Calculated properties

Q: What does r2SCAN give for a Ge dopant on an In site (Ge<sub>In</sub>) (site 1 of 4) in monoclinic In<sub>2</sub>Ga<sub>2</sub>P<sub>3</sub>As (Pm) (on 1 of 8 sublattice sites) (remark: doubtful)?
A: The net spin magnetisation per cell is 0.185 μB and the max. atomic spin moment m<sub>s</sub> is 0.032 μB.

Q: What does LDA give for a Pb dopant on a Lu site (Pb<sub>Lu</sub>) in rhombohedral LiLuC<sub>2</sub>O<sub>6</sub> (R-3) (on 1 of 4 sublattice sites) (remark: doubtful: the moment doesn't fit the electron count, so bands are partly filled on this k-mesh)?
A: The net spin magnetisation per cell is 0.831 μB and the max. atomic spin moment m<sub>s</sub> is 0.160 μB.

Task: estimate the r2SCAN result for a neutral Cs vacancy (12-fold site) in Cs2TeOF4 (Cmcm) (32-atom cell).
Answer: net spin magnetisation per cell 1 μB and max. atomic spin moment m<sub>s</sub> 0.127 μB

Task: estimate the r2SCAN+D4 result for a neutral Al monovacancy (V<sub>Al</sub>) (site 1 of 4) in monoclinic In<sub>3</sub>Al<sub>4</sub>P<sub>2</sub>As<sub>5</sub> (Cm) (simulation box of 42 atoms) (remark: doubtful: the moment doesn't fit the electron count, so bands are partly filled on this k-mesh).
Answer: net spin magnetisation per cell 0.778 μB and max. atomic spin moment m<sub>s</sub> 0.209 μB

Task: estimate the r2SCAN+D3(BJ) result for a Sb dopant on a S site (Sb<sub>S</sub>) (site 1 of 2) in orthorhombic YCuS<sub>2</sub> (P2<sub>1</sub>2<sub>1</sub>2<sub>1</sub>) (on 1 of 16 sublattice sites) (remark: doubtful).
Answer: net spin magnetisation per cell 0.333 μB and max. atomic spin moment m<sub>s</sub> 0.060 μB

Task: estimate the PBEsol result for a neutral Pb monovacancy (V<sub>Pb</sub>) (next to 1 As and 5 I) in triclinic Pb<sub>4</sub>AsI<sub>5</sub> (P-1) (simulation box of 30 atoms) (remark: doubtful).
Answer: net spin magnetisation per cell 0.448 μB and max. atomic spin moment m<sub>s</sub> 0.136 μB

Q: What does r2SCAN give for a Sb dopant on a Te site (Sb<sub>Te</sub>) (site 3 of 3) in orthorhombic Ba<sub>2</sub>MnTe<sub>3</sub> (Pnma) (on 1 of 24 sublattice sites) (remark: not the ground state)?
A: The net spin magnetisation per cell is 39 μB and the max. atomic spin moment m<sub>s</sub> is 4.478 μB.

Task: estimate the GAM result for a Li dopant on a Sn site (Li<sub>Sn</sub>) in stannite-type CZTSe (on 1 of 4 sublattice sites) (remark: doubtful: the moment doesn't fit the electron count, so bands are partly filled on this k-mesh).
Answer: net spin magnetisation per cell 0.654 μB and max. atomic spin moment m<sub>s</sub> 0.042 μB

Q: What does r2SCAN give for a Ga dopant on a Ge site (Ga<sub>Ge</sub>) in monoclinic Ti<sub>2</sub>GeO<sub>6</sub> (C2/c) (on 1 of 4 sublattice sites)?
A: The net spin magnetisation per cell is 1 μB and the max. atomic spin moment m<sub>s</sub> is 0.177 μB.

Q: What does r2SCAN give for an I dopant on a Te site (I<sub>Te</sub>) in monoclinic SbGaS<sub>2</sub>Te (Cc) (on 1 of 6 sublattice sites)?
A: The net spin magnetisation per cell is 0.998 μB and the max. atomic spin moment m<sub>s</sub> is 0.278 μB.

Q: What does HSE06 give for an Ir dopant on a Co site (Ir<sub>Co</sub>) in olivine cobalt(III) phosphate (on 1 of 8 sublattice sites) (remark: not the ground state)?
A: The net spin magnetisation per cell is 28 μB and the max. atomic spin moment m<sub>s</sub> is 3.183 μB.

Task: estimate the r2SCAN+D3(BJ) result for Cl substituting for Se in GaPSe4 (P-42c) (1 in 32).
Answer: net spin magnetisation per cell 1 μB and max. atomic spin moment m<sub>s</sub> 0.224 μB

Task: estimate the r2SCAN result for a neutral Mg monovacancy (V<sub>Mg</sub>) (site 1 of 2) in rhombohedral Mg<sub>2</sub>Cd<sub>4</sub>ZnSe<sub>7</sub> (R3m) (simulation box of 42 atoms) (remark: doubtful: the moment doesn't fit the electron count, so bands are partly filled on this k-mesh).
Answer: net spin magnetisation per cell 1.75 μB and max. atomic spin moment m<sub>s</sub> 0.300 μB

Task: estimate the r2SCAN+rVV10 result for H substituting for O (site 2 of 4) in Ba4Ti3O10 (Fmm2) (1 in 20) (remark: doubtful: the moment doesn't fit the electron count, so bands are partly filled on this k-mesh).
Answer: net spin magnetisation per cell 0.625 μB and max. atomic spin moment m<sub>s</sub> 0.120 μB

Q: What does PBEsol+SOC give for a Bi dopant on a Pt site (Bi<sub>Pt</sub>) in monoclinic PtTeCl<sub>2</sub> (P2<sub>1</sub>/m) (on 1 of 8 sublattice sites)?
A: The net spin magnetisation per cell is 0.991 μB, the max. atomic spin moment m<sub>s</sub> is 0.304 μB and the highest atom-resolved orbital moment m<sub>L</sub> in absolute value is 0.021 μB.

Task: estimate the PBEsol result for V substituting for S in monazite-type CaSO4 (P21/c) (1 in 4).
Answer: net spin magnetisation per cell 1 μB and max. atomic spin moment m<sub>s</sub> 0.279 μB

Task: estimate the PBEsol result for Pb substituting for Ir (site 2 of 2) in FeIr3 (P4/mmm) (1 in 24) (remark: doubtful).
Answer: net spin magnetisation per cell 0.421 μB

Task: estimate the vdW-DF2 result for a Se dopant on a Cl site (Se<sub>Cl</sub>) in double perovskite cesium sodium yttrium chloride (on 1 of 24 sublattice sites).
Answer: net spin magnetisation per cell 1 μB and max. atomic spin moment m<sub>s</sub> 0.841 μB

Task: estimate the r2SCAN result for a neutral Ca self-interstitial (Ca<sub>i</sub>) in tetragonal Cs<sub>2</sub>CaH<sub>4</sub> (I4/mmm) (simulation box of 35 atoms) (remark: doubtful: the moment doesn't fit the electron count, so bands are partly filled on this k-mesh).
Answer: net spin magnetisation per cell 1.102 μB and max. atomic spin moment m<sub>s</sub> 0.145 μB

Q: What does r2SCAN give for a neutral vanadium self-interstitial in trigonal NaSrVF<sub>6</sub> (P312) (simulation box of 27 atoms)?
A: The net spin magnetisation per cell is 11 μB and the max. atomic spin moment m<sub>s</sub> is 2.442 μB.

Task: estimate the PBEsol result for a neutral K monovacancy (v<sub>K</sub>) in trigonal K<sub>2</sub>BaMnV<sub>2</sub>O<sub>8</sub> (P-3m1) (simulation box of 28 atoms).
Answer: net spin magnetisation per cell 9 μB and max. atomic spin moment m<sub>s</sub> 4.033 μB

Q: What does r2SCAN+rVV10 give for Pb substituting for As in a sheet of AsP3 (1 in 12)?
A: The net spin magnetisation per cell is 1 μB and the max. atomic spin moment m<sub>s</sub> is 0.154 μB.

Q: What does PBEsol+SOC give for a Ge dopant on a N site (Ge<sub>N</sub>) (5-fold site) in orthorhombic CsLi<sub>2</sub>H<sub>6</sub>N<sub>3</sub> (Cmcm) (on 1 of 12 sublattice sites)?
A: The net spin magnetisation per cell is 0.999 μB, the max. atomic spin moment m<sub>s</sub> is 0.307 μB and the highest atom-resolved orbital moment m<sub>L</sub> in absolute value is 0.000 μB.

Task: estimate the r2SCAN-L result for a Ni dopant on a Co site (Ni<sub>Co</sub>) in trigonal Ru<sub>5</sub>Co (P-3m1) (x_Ni = 16.7%) (remark: doubtful).
Answer: net spin magnetisation per cell 6.475 μB

Q: What does LDA give for a neutral Se self-interstitial (Se<sub>i</sub>) in rhombohedral Cr<sub>3</sub>GaTiSe<sub>8</sub> (R3m) (simulation box of 26 atoms) (remark: doubtful: the moment doesn't fit the electron count, so bands are partly filled on this k-mesh)?
A: The net spin magnetisation per cell is 17.76 μB and the max. atomic spin moment m<sub>s</sub> is 3.262 μB.

Task: estimate the r2SCAN result for a neutral H vacancy in LiH2AsOF6 (Imma) (44-atom cell).
Answer: net spin magnetisation per cell 1 μB

Q: What does r2SCAN+rVV10 give for a Ti dopant on a Mg site (Ti<sub>Mg</sub>) in wurtzite-derived Mg<sub>2</sub>PN<sub>3</sub> (on 1 of 12 sublattice sites)?
A: The net spin magnetisation per cell is 2 μB and the max. atomic spin moment m<sub>s</sub> is 1.308 μB.

Q: What does r2SCAN+rVV10 give for a Hg dopant on a Tl site (Hg<sub>Tl</sub>) (site 1 of 2) in monoclinic CsRbTl<sub>2</sub>I<sub>4</sub> (P2/m) (on 1 of 8 sublattice sites)?
A: The net spin magnetisation per cell is 1 μB and the max. atomic spin moment m<sub>s</sub> is 0.447 μB.

Q: What does MVS give for a Ti dopant on an Y site (Ti<sub>Y</sub>) in delafossite YCuO<sub>2</sub> (R-3m) (on 1 of 7 sublattice sites)?
A: The net spin magnetisation per cell is 1.001 μB and the max. atomic spin moment m<sub>s</sub> is 0.823 μB.

Q: What does r2SCAN+rVV10 give for a Ru dopant on a vanadium site (Ru<sub>V</sub>) in monoclinic lanthanum vanadate (P2<sub>1</sub>/c) (on 1 of 4 sublattice sites)?
A: The net spin magnetisation per cell is 1 μB and the max. atomic spin moment m<sub>s</sub> is 0.649 μB.

Q: What does PBEsol+D3(BJ) give for a Cu dopant on a Cd site (Cu<sub>Cd</sub>) (site 1 of 2) in tetragonal BeCd<sub>3</sub>Te<sub>4</sub> (I-42m) (on 1 of 15 sublattice sites) (remark: doubtful)?
A: The net spin magnetisation per cell is 0.057 μB and the max. atomic spin moment m<sub>s</sub> is 0.014 μB.

Q: What does PBEsol give for a neutral Ta monovacancy (V<sub>Ta</sub>) (next to 12 Fe, 1 Ga and 3 Nb) in trigonal Ta<sub>2</sub>NbFe<sub>8</sub>Ga (P3m1) (simulation box of 36 atoms) (remark: doubtful: the result may have an error that comes from the set-up or the analysis)?
A: The net spin magnetisation per cell is 28.12 μB.